Calculated properties

compound; space group; functional; remark; result
Ca2Cd3ZnO6; C2; DFT-PBEsol; -; theoretical smallest direct gap 1.262 eV
MgY2Zn6; P-3m1; PET-MAD-S 1.6 (machine-learned potential); -; volume 19 Å³ per atom
Y2Ir6B; Fm-3m; DFT-HSE06; -; density of states within about 0.2 eV of the Fermi level 0.336 states/eV per atom
InAl4Sb5; Cm; DFT-HSE06; doubtful; mean electron effective mass 0.24 electron masses